Calculated properties

With r2SCAN+D3(BJ), we obtain for Ge3S2Se4 (P-3m1) (remark: without LO-TO splitting) a highest zone-center phonon of 371 cm-1.
Calculations on Ti₂Al (P-62m, No. 189) with EAM (force field) (remark: without LO-TO splitting) yield a highest zone-center phonon of 283 cm-1.
Calculations on Co₂Fe₃ (C2/m, No. 12) (biaxial ε∥ = +2.4%, (001) plane) with MEAM (force field) (remark: without LO-TO splitting) yield a highest zone-center phonon of 270 cm-1.
Calculations on ordered GaP₀.₂As₀.₆Sb₀.₂ (R3m, No. 160) with PET-OMat-S+D3(BJ) (machine-learned potential) (remark: without LO-TO splitting) yield a highest zone-center phonon of 352 cm-1.
Calculations on ordered MgHf₀.₅Zr₁.₅In₃ (I4mm, No. 107) (at a pressure of 1.5 GPa) with GGA-PBEsol (remark: without LO-TO splitting) yield a highest zone-center phonon of 236 cm-1.
With GGA-PBEsol, we obtain for AlGa3P3As (Pm) (remark: without LO-TO splitting) a highest zone-center phonon of 435 cm-1.
With rVV10, we obtain for Sn2ZrS2Se4 (P-3m1) (remark: without LO-TO splitting) a highest zone-center phonon of 291 cm-1.
With GGA-PBEsol, we obtain for SrPdBr₆ (R-3m, No. 166) (remark: without LO-TO splitting) a highest zone-center phonon of 238 cm-1.
With MACE-MPA-0 (machine-learned potential), we obtain for RhPt₂Mg₃ (P4/mmm, No. 123) (remark: without LO-TO splitting) a highest zone-center phonon of 301 cm-1.
With GGA-PBEsol, we obtain for AgRhPt₂Al₄ (P4mm, No. 99) (remark: without LO-TO splitting) a highest zone-center phonon of 363 cm-1.
Calculations on HfVTi₂N₄ (Pmm2, No. 25) with PET-MAD-S 1.6 (machine-learned potential) (remark: without LO-TO splitting) yield a highest zone-center phonon of 715 cm-1.
With GGA-PBEsol, we obtain for In2Al4P5Sb (P3m1) (remark: without LO-TO splitting) a highest zone-center phonon of 448 cm-1.
With GGA-PBEsol, we obtain for K2CdSnS3Se (Cm) (remark: without LO-TO splitting) a highest zone-center phonon of 338 cm-1.
Calculations on Y2Sc2Se3S (Pm) (-2% biaxial strain in the (001) plane) with r²SCAN (remark: without LO-TO splitting) yield a highest zone-center phonon of 331 cm-1.
Calculations on LaMo₂Si₂C (P4/mmm, No. 123) with DFT-LDA (remark: without LO-TO splitting) yield a highest zone-center phonon of 565 cm-1.
With PET-OMAD-S (machine-learned potential), we obtain for Mg2SeTe (P3m1) (at 1.5 GPa) (remark: without LO-TO splitting) a highest zone-center phonon of 300 cm-1.